First-principles data

WC run on D022 TaAl3 [I4/mmm] finished: density of states within about 0.4 eV of the Fermi energy = 0.186 states/eV per atom
r2SCAN run on L12 LaSn3 [Pm-3m] finished: density of states within about 0.4 eV of the Fermi energy = 0.527 states/eV per atom
PBE run on rock-salt ZrN finished: density of states within about 0.4 eV of the Fermi energy = 0.339 states/eV per atom
PBE run on body-centered cubic Na, started as I-43d finished: density of states within about 0.4 eV of the Fermi energy = 0.463 states/eV per atom, ΔE vs. BCC = 0.02 meV atom⁻¹
PBEsol+SOC run on ZrTaC2 [P4/mmm], 1 + 1 superlattice finished: density of states within about 0.4 eV of the Fermi energy = 0.282 states/eV per atom
PW91 run on AlB2-type LuB2 [P6/mmm] finished: density of states within about 0.4 eV of the Fermi energy = 0.270 states/eV per atom
PBEsol+SOC run on fcc Ir [Fm-3m] finished: density of states within about 0.4 eV of the Fermi energy = 0.953 states/eV per atom
revPBE run on HfTiN2 [P4/mmm] finished: density of states within about 0.4 eV of the Fermi energy = 0.396 states/eV per atom
PBEsol run on CaMg2 [P6/mmm] finished: density of states within about 0.4 eV of the Fermi energy = 0.733 states/eV per atom
AM05 run on Mg5Al3 [Amm2] finished: density of states within about 0.4 eV of the Fermi energy = 0.420 states/eV per atom
WC+SOC run on AgPt [P4/mmm] finished: density of states within about 0.4 eV of the Fermi energy = 0.700 states/eV per atom
optB88-vdW run on Ca3Tl2Cd [P-3m1] finished: density of states within about 0.4 eV of the Fermi energy = 0.555 states/eV per atom, Voigt–Reuss–Hill shear modulus = 18.82 GPa, VRH Young's modulus = 47.52 GPa, highest zone-center phonon frequency of the computed cell = 157.4 cm⁻¹, formation energy referenced to the Pm-3m phases of CaTl and CaCd = -5.345 meV atom⁻¹, polycrystalline Poisson's ratio ν (Hill average) = 0.263
LAK run on face-centered cubic Ti finished: density of states within about 0.4 eV of the Fermi energy = 1.497 states/eV per atom
SCAN run on Zr2TaB6 [R-3m] finished: density of states within about 0.4 eV of the Fermi energy = 0.194 states/eV per atom
LDA run on MgAgAs [F-43m] finished: density of states within about 0.4 eV of the Fermi energy = 0.114 states/eV per atom
PBEsol run on Ti2FeRe [P4/mmm] finished: density of states within about 0.4 eV of the Fermi energy = 0.688 states/eV per atom, Voigt–Reuss–Hill shear modulus = 101.2 GPa, VRH Young's modulus = 263.8 GPa, highest zone-center phonon frequency of the computed cell = 340.1 cm⁻¹, formation energy referenced to the Pm-3m phases of TiRe and TiFe = 41.91 meV atom⁻¹, polycrystalline Poisson's ratio ν (Hill average) = 0.304